* hexagonal boron nitride, N-on-B antisite defect, at the measured lattice, charge 0, atom: N with 3 B at 1.44 Å, 3.0 Å from the defect: HSE06 ΔSCF on r2SCAN geometries (remark: such values missed their lab check) N 1s binding energy shift with respect to the pristine bulk -0.17 eV
* Si22C22O33H66 supercell representing low-k OSG (SiCOH) with one terminal methyl per Si, one HCl molecule: transition-state theory on PBE0-D3(BJ) on r2SCAN+rVV10 geometries (remark: not checked against measurements; the glass is a bond-switching model; may hold only below about 10^5 Pa; uncertain by an order of magnitude or more; a real film may be far more permeable; in some cells a lower path may be missing, or the top is approximate, as no saddle converged, or one of the path's saddles is unconfirmed, so the barrier may be too low) lg P at 25 °C (permeability P in mol/(m·s·Pa), dilute permeant, median over 5 cells) -16.4
* ferroelectric orthorhombic hafnium oxide, substitutional W impurity at the Hf site, minimum-energy configuration at every charge state: DFT-r2SCAN (remark: the supercell may bias an open shell's anisotropy; not checked against measurements) lowest principal value of the force dipole tensor at defect charge q = +1, Fermi level at the top of the valence band (positive when it dilates the crystal) -8.0 eV, middle eigenvalue of the elastic dipole tensor, charge state +1, EF at the valence band maximum (positive for lattice expansion) -6.3 eV, maximum eigenvalue of the elastic dipole tensor Pij for q = +1 and EF = E_VBM (positive = expansive) -3.3 eV
* single Sn atom on suspended 1H-MoS2 monolayer with a 21.8° 5-7 tilt grain boundary having S-S bonds, relaxed adsorption geometry: r2SCAN+rVV10 (remark: the spin state depends on the k-mesh) atomic moment of tin by Hirshfeld analysis 0.00 μB, N↑ − N↓ 2 μB
* amorphous In-Ga oxide (In:Ga = 3:1), In atom (bonded to 6 O at 2.06 to 2.45 Å), defect-free, quenched sample 2: DFT-r2SCAN (remark: such values missed their lab check, which had only other elements; a learned potential made the glass) C_Q (e²qQ/h) of ¹¹⁵In -201 MHz, ηQ 0.89
* gas-phase dissociation PhCF3 → C7H4F3 (SMILES FC(F)(F)c1[c]cccc1) + H, parent molecule: trifluoromethylbenzene: PBE0-D3(BJ)//ωB97X-D3(BJ) (remark: not checked against measurements) ΔE_diss(0 K) 4.71 eV
* gaseous Se(tBu)Cl, name: (tert-butyl)chloroselenium: ωB97M-V without VV10//ωB97X-D3(BJ) (remark: not checked against measurements) mean static electronic polarisability 14.0 Å3
* bare Cu(110), H2 adsorbed, 1.08 nm² cell: r2SCAN+rVV10 adsorption-induced dipole moment per cell, positive if its positive end points away from the surface 0.11 e Å, work-function shift on adsorption -0.21 eV, ΔZPE for adsorption 0.09 eV, harmonic adsorption entropy at 250 °C and 1 bar -104 J/(mol K)
* amorphous In-Zn oxide (In:Zn = 1:3), O atom (bonded to 2 In and 1 Zn; 3.23 Å from the defect) at interstitial H (charge -1; as H on metal; nearest metals Zn at 1.7 Å, In at 1.9 Å, Zn at 2.6 Å, Zn at 2.8 Å and Zn at 3.2 Å): LAK on r2SCAN geometries (remark: such values missed their lab check; a learned potential made the glass; usually not the lowest form at this charge) ¹⁷O quadrupolar coupling constant C_Q 2.94 MHz
* amorphous Ta2O5 with 4.7×10¹⁴ OH/cm², inhibitor layer of aniline (bound by aniline + OH* → C6H6N* + H2O), 1.27 nm² surface unit cell: optB88-vdW//r2SCAN+rVV10 (remark: r2SCAN+rVV10 missed its lab check on layers' densities and losses; one patch of a glass that a learned potential made; the slab has a lower form) reaction energy per additional molecule on increasing the coverage from 0 to 0.8 nm⁻² -0.04 eV, reaction energy per additional molecule on increasing the coverage from 0.8 to 1.6 nm⁻² -0.04 eV, reaction energy per additional molecule on increasing the coverage from 1.6 to 2.4 nm⁻² -0.04 eV, reaction energy per additional molecule on increasing the coverage from 2.4 to 3.1 nm⁻² -0.11 eV
* the gas-phase dissociative electron attachment e⁻ + Bi(NH2)3 → Bi(NH2)2 + NH2⁻: CCSD(T)//ωB97X-D3(BJ) (remark: not checked against measurements) thermochemical threshold Eth(0 K) 1.78 eV
* surface reaction AlBr_ad → Al_ad + Br_ad on the Al termination of Al3Ta(110): r2SCAN+rVV10//rev-vdW-DF2 (remark: the same calculation in rev-vdW-DF2 missed its lab check; the surface itself rearranges; the saddle is mainly another motion than the bond's breaking) Ea from the adsorbed reactant 0.16 eV
* TS2 for aqueous Si–O hydrolysis of Si(OSiH3)3-OH (SiO2 cluster model) by H2O, 3 further explicit waters, in pure water, associative path; at this point: H transfer: B3LYP-D4/C-PCM internuclear distance of the scissile Si–O bond to the leaving group 1.676 Å, magnitude of the imaginary vibrational frequency 370 cm⁻¹
* deprotonation of [SbF2(OH)(H2O)2] in water to give [SbF2(OH)2]⁻, H2O and H⁺: LC-ωPBE-D3(BJ)/SMD//B3LYP-D4 with no outer waters and a literature proton hydration energy (remark: the same calculation in ωB97M-V/SMD missed its lab check; the method's mean absolute error on like measurements is 4.1 log units) acidity constant pK_a at 25 °C 4.6
* a-Si:H (10% H, H12Si108 cell), reaction Si-Si + NH3 → Si-NH2 + H-Si of one molecule with one Si-Si bond, at one 2.45 Å bond picked for a low product, with the attacked Si bonded to 1 H and 3 Si, and the leaving Si to 4 Si at angles of 109°, 119° and 122° to the bond: PBE0-D3(BJ) on r2SCAN+rVV10 geometries (remark: the same calculation in r2SCAN+rVV10 missed its lab check on reaction energies; a learned potential made the glass; some cells of the glass have a lower form; the energy may include a settling of the glass) reaction energy relative to the gas-phase molecule and the pristine glass (negative = exothermic) -1.63 eV
* beta-silicon nitride [No. 176], interstitial O atom complexed with a substitutional P impurity at the Si site, charge -1, Cs symmetry, local vibrational mode: the 2nd highest of 2 found about its light atoms, mostly of atoms other than the defect's P and O, in a phonon gap: RPBE at r2SCAN's lattice (remark: its lab check passed, but had no case like this) ν_harm 797 cm⁻¹
* clean α-Al2O3(0001) slab, F atom (bonded to C; one of 3 alike) of intact adsorbed CF4, surface coverage 0.73 nm⁻²: HSE06 ΔSCF on r2SCAN+rVV10 geometries (remark: its lab check passed, but had no case like this) EB(F 1s) (adsorbate-free surface E_vac = 0, calibrated to one experimental line) 695.34 eV
* gas-phase dissociative ionization e⁻ + Ir(Me-amd)(C2H4)2 → Ir(C2H4)2⁺ + Me-amd + 2 e⁻, Me-amd: N,N'-dimethylacetamidinato: PBE0-D3(BJ)//ωB97X-D3(BJ) (remark: not checked against measurements; a ground state's spin is unsure) thermochemical threshold Eth(0 K) 10.87 eV
* silicon [No. 227], Si_i at the 30° Shockley partial, Burgers vector 1/6⟨112⟩, line along ⟨110⟩, glide plane (111), core structure: glide set, with its core atoms paired along the line, one defect per 15.4 Å of line: DFT-r2SCAN (remark: this method missed its lab check) defect–dislocation interaction energy at EF = Eg/2 above the VBM, attraction counted as positive, charge 0 at the core and +2 in bulk 1.52 eV, segregation energy to the dislocation for charge state +1, sign chosen so that positive means attraction 1.27 eV, segregation energy to the dislocation for charge state 0, sign chosen so that positive means attraction 1.63 eV
* AlMe3 adsorbed on bare Si0.5Ge0.5(100), with buckled dimers (p(2×2)), coverage 0.82 per nm², reacted: split into AlC2H6 (on Ge and Si) and CH3 (on Si), 1 Al-C bond opened: r2SCAN+rVV10 (remark: one random arrangement of the alloy) shortest Al-Si bond length between adsorbate and surface 2.55 Å, shortest Al-Ge bond length between adsorbate and surface 2.40 Å, shortest C-Si bond length between adsorbate and surface 1.88 Å
* the reaction SiCl2CH2CHCH2* → CH2CHCH2* + SiCl2* on Co/Si-terminated CoSi(100): harmonic transition-state theory on rev-vdW-DF2 (remark: this method missed its lab check on barriers) log10 of the forward rate constant in s⁻¹ at 200 °C 4.5, log10 of the forward rate constant in s⁻¹ at 300 °C 6.0, log10 of the forward rate constant in s⁻¹ at 400 °C 7.0, 300 °C reverse rate constant per site at unit coverages, log10(k/s⁻¹) 8.6
* ruthenium monosilicide [No. 221], isolated 1.9 nm thick (100) slab, 13-atomic-layer slab with two Si-terminated surfaces: DFT-r2SCAN separation of atomic planes 1 and 2 from the top after relaxation 1.553 Å, separation of atomic planes 2 and 3 from the top after relaxation 1.390 Å, separation of atomic planes 3 and 4 from the top after relaxation 1.512 Å
* a free-standing (112) film of 8 cation layers cut from tetragonal (P42/nmc) Hf0.5Zr0.5O2, indexed on a 3.6 × 3.6 × 5.2 Å cell, Hf and Zr in alternate planes, with 1 × (O replaced by 2 Cl) on each face per 37 Å² cell: r2SCAN on r2SCAN+rVV10 geometries (remark: not checked against measurements; the film left that phase as it relaxed, and what it became depends on the search) slab excess energy over the bulk crystal and isolated HCl and H2O at 0 K, divided by the combined area of both faces 0.382 J/m², excess energy over the bulk monoclinic (P21/c) polymorph and free HCl and H2O molecules at 0 K 223.2 meV per cation, abs(E_vac(top face) − E_vac(bottom face)) 0.01 eV
* protolytic elimination of HCl from SnCl2 + HCOOH to form Sn(HCOO)Cl in the gas phase: ωB97X-D3(BJ) Sn–Cl bond distance (reacting bond, first reactant) 2.35 Å, Sn–Cl Mayer bond order in the first reactant (reacting bond) 1.01, atomic charge of Sn in the first reactant from Hirshfeld population analysis 0.49 e, internuclear distance of the reacting H–O bond in the second reactant 0.97 Å, Mayer bond order of the reacting H-O bond in the second reactant 0.95
* low-density amorphous InGaZnO4 (5.24 g/cm³), O atom (bonded to 1 In, 1 Ga and 1 Zn at 1.83 to 2.05 Å), defect-free quenched configuration #8: LAK on r2SCAN geometries (remark: such values missed their lab check; a learned potential made the glass) ¹⁷O quadrupolar coupling constant C_Q 4.37 MHz
* Rh_5 cluster on 1L-MoSe2, lowest-energy geometry found, no chemical reaction with the support: rev-vdW-DF2 (remark: the same calculation in r2SCAN+rVV10 missed its lab check; rests on an intact structure that is metastable against reacting with the surface) splitting energy into 3-atom + 2-atom adsorbed clusters 2.51 eV
* a-InGaZnO (In:Ga:Zn = 10:1:1), In atom (bonded to 6 O; to 5 O without the defect; 3.64 Å from the defect) at an O vacancy (charge 0; the missing O was bonded to 3 In; nearest metals In at 1.3 Å, In at 1.9 Å, In at 2.5 Å, In at 3.6 Å and In at 3.6 Å): HSE06 on r2SCAN geometries (remark: such values missed their lab check, which had only other elements; a learned potential made the glass; includes a lasting rearrangement of the glass) C_Q (e²qQ/h) of ¹¹⁵In -286 MHz
* bare Au(111), ordered monolayer of the thiol C12H26S (R-SH → RS* + ½ H2, R = dodecyl): BEEF-vdW on rev-vdW-DF2 geometries (remark: not checked against measurements; without the metal adatoms that real thiolates bind; without the herringbone reconstruction; a small difference, which magnifies errors) ΔE_rxn per additional molecule for a coverage change from 3.92 to 4.58 nm⁻² (exothermic if negative) -1.0 eV, ΔE_rxn per additional molecule for a coverage change from 4.58 to 5.49 nm⁻² (exothermic if negative) 1.1 eV
* amorphous SiBCN (hydrogen content 8 at.%, cell composition Si28B24N54C8H10), reaction B-C + H2O → B-OH + H-C of one molecule with one B-C bond, single representative site, B-C length 1.55 Å, attacked B coordination 2 N + 1 C, leaving C coordination 2 B + 2 Si, angles at C of 99, 111 and 118 deg to the bond: transition-state theory on r2SCAN+rVV10 (remark: not checked against measurements; the glass is a bond-switching model; no tunnelling or back reaction) log₁₀ A (pre-exponential factor A in s⁻¹, with zero-point correction, 25 °C) 13.8, log₁₀ A (pre-exponential factor A in s⁻¹, with zero-point correction, 400 °C) 12.7, log₁₀ A (pre-exponential factor A in s⁻¹, with zero-point correction, 900 °C) 12.3
* amorphous In-Ga-Zn oxide (In:Ga:Zn = 1:4:1), Ga atom (bonded to 4 O; 3.26 Å from the defect) at interstitial H (charge -1; as a hydroxyl; nearest metals Ga at 2.4 Å, Zn at 2.5 Å, Zn at 2.5 Å, Ga at 2.8 Å and In at 3.0 Å): LAK on r2SCAN geometries (remark: such values missed their lab check; a learned potential made the glass; it may ionize in a larger cell; metals trap two of the electrons, and in HSE06 such forms are almost never as stable as charge +1) quadrupole interaction constant C_Q of the ⁷¹Ga nucleus 24.4 MHz
* bixbyite indium oxide, interstitial F atom complexed with a substitutional Ge impurity at the In site, charge +1, spin 1/2, on the In site with 6 O at a mean 2.18 Å, about C1 symmetry, nucleus: F with 2 In at 2.10 to 2.14 Å and 1 O at 2.34 Å, part of the defect, 2.34 Å from the atom with the most spin: r2SCAN on HSE06 geometries (remark: a lower, rearranged state exists) spin density integrated over the atom's Voronoi cell 0.056 electrons
* rock salt Ga0.75Sc0.25N with compensating vacancies on 2.08% of the cation sites and compensating vacancies on 2.08% of the N sites, zero stress, one Ga35Sc12N47 special quasirandom structure (SQS): r2SCAN+rVV10 (remark: this method missed its lab check) total energy relative to the wurtzite structure 386.5 meV per formula unit